Calculated properties

The (C_i + Ge_C) complex in cubic diamond (carbon) (in its lowest form at each charge) was studied in DD-r2SCAN, where its relaxation volume (charge -1, Fermi level at the valence band top) equals 21.2 Å³, its relaxation volume (charge -1, Fermi level at the conduction band bottom) equals 20.3 Å³, its slope of the formation energy with tensile biaxial strain in the (001) plane (charge -1, Fermi level at the valence band top, minimum over orientations) equals -1328 meV/%, its slope of the formation energy with tensile biaxial strain in the (001) plane (charge -1, Fermi level at the valence band top, maximum over orientations) equals -670 meV/%, its slope of the formation energy with tensile strain under uniaxial stress along [110] (charge -1, Fermi level at the valence band top, minimum over orientations) equals -720 meV/% and its slope of the formation energy with tensile strain under uniaxial stress along [110] (charge -1, Fermi level at the valence band top, maximum over orientations) equals -279 meV/%.

SiHMe3 adsorbed on aminated monoclinic HfO2(001), with 3.8 bridging NH2 and 3.8 bridging OH per nm² (coverage 0.95 per nm², intact) was studied in r2SCAN+rVV10 (remark: the surface is metastable, as it has a lower form), where its deformation energy of the surface equals 0.05 eV, its deformation energy of the adsorbate equals 0.04 eV, its interaction energy of the deformed adsorbate and surface equals -0.69 eV and its nonlocal dispersion term of the adsorption energy equals -0.37 eV.

Within r2SCAN+rVV10, the ligand transfer Cl* + Hdmae → dmae* + HCl (dmae = 2-dimethylaminoethoxide), which hands dmae to a top Ni atom (originally bonded to 5 Cl) on NiCl2(10-14) (1.44 nm² cell) is found to have a Bader charge of the reacting Cl atom at the transition state of -0.62 e, a Bader charge of the reacting H atom at the transition state of 0.53 e and a Bader charge of the reacting O atom at the transition state of -1.17 e.

An O atom (bonded to 3 Ga; 2.62 Å from the defect) at an O vacancy holding one H (charge -1; as H on metal; the missing O was bonded to 3 Ga; nearest metals Ga at 1.8 Å, Ga at 1.8 Å, Ga at 2.0 Å, Ga at 3.3 Å and Ga at 3.6 Å) in a-InGaO (In:Ga = 1:5) was studied in r²SCAN (remark: such values missed their lab check; a learned potential made the glass; metals trap two of the electrons, and in HSE06 such forms are almost never as stable as charge +1), where its quadrupole coupling C_Q of ¹⁷O equals 5.22 MHz and its field-gradient asymmetry η equals 0.44.

Sn3 cluster on defective freestanding 1L-MoS2, with 1 of every 16 top-face S atoms missing (lowest form found, unreacted with the surface) was studied in rev-vdW-DF2 (remark: the same calculation in r2SCAN+rVV10 missed its lab check; the program warned about an electronic state; the flat form isn't level), where its binding energy per atom against free atoms (positive if bound) equals 2.90 eV.

Within r²SCAN, vacant O site near the junction of GeO2 with the (001) surface of Ge (1.9 Å into the amorphous GeO2 from interface 1, total charge 0, reaction: Ge-Ge + H2O → Ge-OH + H-Ge) (remark: one path at one site in one model; may include a change elsewhere in the stack; not checked against measurements) is found to have an energy of the initial state relative to the neutral site alone and H2O in the gas of -0.36 eV and an energy of the transition state relative to the neutral site alone and H2O in the gas of 1.30 eV.

Within r2SCAN on r2SCAN+rVV10 geometries, an O atom (in a molecule with no bond to the surface; bonded to H and C; donating an H bond to O) of intact adsorbed acetic acid on (0001) face of low quartz (α-SiO2), terminated by geminal silanols at 9.7 per nm² (coverage 0.70 per nm²) is found to have a Bader charge of O (ground state) of -1.23 e, a Bader charge of O (with the core hole, counting its charge) of -0.72 e and an adsorbate's gain of Bader electrons with the core hole (which overstates the charge transfer) of 0.11.

Within a mean-field microkinetic model on rev-vdW-DF2 (worse than guessing on published processes), thermal ALD of MoSi2 on Mo/Si-terminated tetragonal MoSi2(110) from MoO2Br2, then SiCl4, then H2 (doses: 10 Pa for 2 s then 100 Pa for 10 s then 100 Pa for 10 s, with 5 s purges) (remark: this model missed its lab check; no growth of MoSi2, with solid SiO2 favoured; that may be false, as this functional puts deposition too far uphill) is found to have a net Mo growth per cycle (100 °C) of 0.00 atoms/nm², a net Si growth per cycle (100 °C) of 0.00 atoms/nm², a net Mo growth per cycle (200 °C) of 0.0060 atoms/nm² and a net Si growth per cycle (200 °C) of 0.012 atoms/nm².

The point defect Fe_Mg in rocksalt magnesia (net spin 5 μB at charge +1 and 4 μB at charge 0) was studied in r²SCAN (remark: such energies were too low in their lab check), where its vertical emission energy if radiative (electron capture at charge +1) equals 2.02 eV, its vertical photoionization energy (electron release from charge 0) equals 4.30 eV, its vertical emission energy if radiative (hole capture at charge 0) equals 1.39 eV and its vertical photoionization energy (hole release from charge +1) equals 3.67 eV.

Within LAK on r2SCAN geometries, an O atom (bonded to 3 In and 1 Zn; 3.85 Å from the defect) at an O vacancy holding one H (charge +1; as H on metal; the missing O was bonded to 2 Ga and 1 Zn; nearest metals Ga at 1.8 Å, Zn at 1.9 Å, Ga at 2.8 Å, Ga at 3.2 Å and In at 3.5 Å) in amorphous multicomponent oxide with In, Ga and Zn cations in a mole ratio of 10:1:1 (remark: such values missed their lab check; a learned potential made the glass) is found to have a quadrupole coupling C_Q of ¹⁷O of 2.60 MHz.

Within r2SCAN+rVV10, the reaction Si-H* + Ti(C5Me5)(OMe)3 → Si-Ti(C5Me5)(OMe)2* + MeOH (ligand exchange on a hydrogen-ended surface) on (2×1) dimer reconstruction of silicon (100) bearing one chemisorbed hydrogen atom on each dimer atom (1.18 nm² cell) (remark: the saddle may be that of another motion; so low a frequency is only rough) is found to have a lower bound on the transition state's imaginary frequency of 35 cm-1.

Tc on Al's site in wurtzite AlN in P63mc (charge +2, spin 1, about C3v symmetry) was studied in r2SCAN on HSE06 geometries, where its net spin on all the Al atoms equals 0.13 electrons, its net spin on all the N atoms equals 0.44 electrons and its net spin on all the Tc atoms equals 1.42 electrons.

An ordered monolayer of the phosphonic acid C18H39O3P (R-PO(OH)2 → RPO3* + H2, R = octadecyl) on bare Ru(0001) substrate (4.54 molecules per nm², 2 per cell) was studied in rev-vdW-DF2 (remark: not checked against measurements), where its reaction energy per molecule (from the uncoated surface and the gas, negative if favourable) equals -3.42 eV, its reaction energy per area (from the uncoated surface and the gas, negative if favourable) equals -15.5 eV/nm² and its work function of the uncoated surface equals 5.34 eV.

a V_O–H complex near the Ge(001)/Al2O3 interface (0.4 Å into the amorphous Al2O3 from interface 1, the upper (001) face of Ge against Al2O3) was studied in HSE06 (remark: one site in one model; one charge is only metastable; includes a wider rearrangement of the stack; its rebonding leaves an atom further out short of a bond; this method missed its lab check), where its transition level above valence band of Ge (+1/0) equals 1.18 eV.

A surface Ge atom (bonded to 3 Ge, and to O of the adsorbate; 0.4 Å below the adsorbate-free surface's top heavy atom) beside the adsorbed product of the step H2O → OH* + H* (H2O dissociates at a bond to H) on bare Ge(100), with buckled dimers (p(2×2)) (coverage 0.78 per nm²) was studied in r2SCAN ΔSCF on r2SCAN+rVV10 geometries (remark: a 3p hole stands in for the 3d one; the product may have lower forms), where its core-level Ge 3d5/2 binding energy (from the vacuum level of the adsorbate-free surface, calibrated to one measured line) equals 34.38 eV, its core-level Ge 3d5/2 binding-energy shift (relative to the substrate's own line) equals 0.58 eV, its initial-state part of the Ge 3d5/2 shift (relative to the substrate's own line) equals 0.31 eV and its final-state (screening) part of the Ge 3d5/2 shift (relative to the substrate's own line) equals 0.27 eV.

The (N_O + N_O) complex in alpha-quartz germanium oxide (charge -1, spin 1/2, about C1 symmetry, nucleus: N with 2 Ge at 1.75 Å, part of the defect, 2.83 Å from the atom with the most spin) was studied in HSE06 (remark: this charge is never the stable one), where its isotropic ¹⁴N hyperfine coupling a equals 44.0 MHz, its axial ¹⁴N hyperfine coupling b (A∥ = a + 2b) equals 4.48 MHz, its quadrupole coupling eQVzz/h of ¹⁴N equals -3.65 MHz, its field-gradient asymmetry η equals 0.41, its net spin on the atom (in its Voronoi cell) equals 0.099 electrons and its net s spin on the atom (in its PAW sphere) equals 0.016 electrons.

octafluorocyclobutane adsorbed on amorphous Al2O3 with 7.2 F per nm² (coverage 0.90 per nm², intact) was studied in r2SCAN+rVV10 (remark: not checked against measurements; one small patch, and a learned potential made the glass; the surface is metastable, as it has a lower form), where its adsorption energy (negative if bound) equals -0.60 eV.

A Zn atom (bonded to 4 O; 3.57 Å from the defect) at an O vacancy holding one H (charge +1; as H on metal; the missing O was bonded to 1 In and 2 Zn; nearest metals Zn at 1.7 Å, Zn at 1.7 Å, Zn at 2.8 Å, In at 3.0 Å and In at 3.3 Å) in amorphous multicomponent oxide with In, Ga and Zn cations in a mole ratio of 1:1:4 was studied in r²SCAN (remark: not checked against measurements; a learned potential made the glass; includes a lasting rearrangement of the glass; without the cell's charged background, about 0.2 eV higher per unit of positive charge; with the core hole its sign may differ), where its initial-state Zn 1s binding-energy shift (relative to its element's mean in the defect-free film) equals -0.69 eV and its initial-state Zn 1s binding-energy shift (relative to the same atom without the defect) equals -0.22 eV.

The point defect Ir_Ga in α-gallia in R-3c (with the pure elements as reservoirs) was studied in HSE06 (remark: a hybrid suits this metal reservoir poorly; not checked against measurements), where its formation energy with Fermi level in mid gap equals 3.67 eV, its most stable charge with Fermi level in mid gap equals 1 e, its formation energy with Fermi level at valence band top (charge +3) equals -0.88 eV, its formation energy with Fermi level at valence band top (charge +2) equals -0.08 eV, its formation energy with Fermi level at valence band top (charge +1) equals 1.35 eV and its formation energy with Fermi level at valence band top (charge 0) equals 3.74 eV.

An O atom (neighbours Ga at 1.88 Å (which has 4 O), Ga at 1.88 Å (4 O), Ga at 1.89 Å (5 O)) in amorphous multicomponent oxide with In, Ga and Zn cations in a mole ratio of 2:3:1 (defect-free, quenched sample 3, 1 eV broadening, energy scale calibrated to ZnO's measured peak) was studied in LAK with a full core hole on r2SCAN geometries (remark: not checked against measurements; a learned potential made the glass), where its peak cross-section of the O K-edge absorption (1st of 3 peaks) equals 1.27 Mb, its peak cross-section of the O K-edge absorption (2nd of 3 peaks) equals 1.02 Mb and its peak cross-section of the O K-edge absorption (3rd of 3 peaks) equals 0.39 Mb.

A C atom (in CHO; bonded to H and O, and to N of the surface) of reacted HCOOH (split into OH (on Si) and CHO (on N and Si)) on bare β-Si3N4(0001) (coverage 0.67 per nm²) was studied in r2SCAN+rVV10 (remark: the surface is metastable, as it has a lower form; other products may be lower), where its bond length C-H equals 1.09 Å, its bond length C-O equals 1.28 Å, its bond length C-N (to the surface) equals 1.32 Å and its height above the adsorbate-free surface's top heavy atom equals 0.9 Å.

monoclinic (P21/c) HfO2 with Al on 9.38% of the cation sites and V on 9.38% of the cation sites (stress-free, one quasi-random Hf26Al3V3O64 cell) was studied in r2SCAN+rVV10, where its effective coordination number of Al equals 5.1, its mean bond length of Al equals 1.893 Å, its effective coordination number of Hf equals 6.4, its mean bond length of Hf equals 2.108 Å, its effective coordination number of V equals 4.5 and its mean bond length of V equals 1.806 Å.

The ligand transfer Cl* + BBr3 → Br* + BClBr2, which hands Br to a top Cu atom (originally bonded to 3 Cl) on CuCl(110) (1.60 nm² cell) was studied in RPBE//r2SCAN+rVV10 (remark: not checked against measurements; includes a rearrangement after desorption; the ligand ends on another atom; the whole slab distorted, so it may not be the real surface), where its desorption energy of the gaseous product equals -0.91 eV.

gaseous MgCp2(OH2)⁺ (doublet, cation of: aquabis(cyclopentadienyl)magnesium) was studied in ωB97X-D3(BJ), where its shortest Mg-C distance (center to ligand) equals 2.320 Å, its longest Mg-C distance (center to ligand) equals 2.540 Å, its Mg-O distance equals 2.053 Å, its Cp-Mg-Cp angle equals 133 degrees, its smallest Cp-Mg-O angle equals 108 degrees and its largest Cp-Mg-O angle equals 119 degrees.